Q: What does r2SCAN+rVV10 give for TiO2 in the rutile structure with Al on 1 of the Ti sites and F on 1 of the O sites in 8 formula units (lowest-energy config. found, (110) film strained to match SnO2, s.g. P1, ideal rutile axes a ≤ b) (remark: this method missed its lab check; the cell is polar, so this may be a frozen ferroelectric's response; r2SCAN+rVV10 missed a lab check of how strain shifts anatase's soft mode; undoped rutile TiO2 comes out much too soft)?
A: The soft-mode frequency along a is 72 cm-1, the soft-mode frequency along b is 72 cm-1, the soft-mode frequency along c is 229 cm-1, the soft-mode share of the ionic permittivity along a is 0.28, the soft-mode share of the ionic permittivity along b is 0.25 and the soft-mode share of the ionic permittivity along c is 0.13.

Task: estimate the r2SCAN+rVV10 result for perovskite BaTiO3 ((111) film at +2% biaxial strain, space group Cm, pseudocubic axes a ≤ b ≤ c) (remark: this method missed its lab check; the cell is polar, so this may be a frozen ferroelectric's response; r2SCAN+rVV10 missed a lab check of how strain shifts anatase's soft mode).
Answer: soft-mode frequency along a 160 cm-1, soft-mode frequency along b 156 cm-1, soft-mode frequency along c 156 cm-1, soft-mode share of the ionic permittivity along a 0.16, soft-mode share of the ionic permittivity along b 0.17 and soft-mode share of the ionic permittivity along c 0.18

Task: estimate the DFT (LDA) result for Mg/Ta co-substituted anatase TiO2 with 4 Mg and 8 Ta on the Ti sublattice per 12 f.u. (most stable configuration found, cell and ions fully relaxed, P-1 symmetry, ideal anatase axes (a ≤ b)) (remark: the same calculation in r2SCAN+rVV10 missed its lab check).
Answer: soft-mode frequency along a 75 cm-1, soft-mode frequency along b 131 cm-1, soft-mode frequency along c 346 cm-1, soft-mode share of the ionic permittivity along a 0.12, soft-mode share of the ionic permittivity along b 0.26 and soft-mode share of the ionic permittivity along c 0.24

Task: estimate the DFT (LDA) result for Zr-doped SrTiO3 perovskite (1 Zr replacing Ti per 4 f.u.) ((001)-oriented film under -1% biaxial strain, space group P1, pseudocubic setting with a ≤ b) (remark: the same calculation in r2SCAN+rVV10 missed its lab check; for one orientation of the dopants; the cell is polar, so this may be a frozen ferroelectric's response; r2SCAN+rVV10 missed a lab check of how strain shifts anatase's soft mode; omits the quantum motion that keeps real SrTiO3 non-polar).
Answer: soft-mode frequency along a 34 cm-1, soft-mode frequency along b 33 cm-1, soft-mode frequency along c 169 cm-1, soft-mode share of the ionic permittivity along a 0.17, soft-mode share of the ionic permittivity along b 0.16 and soft-mode share of the ionic permittivity along c 0.17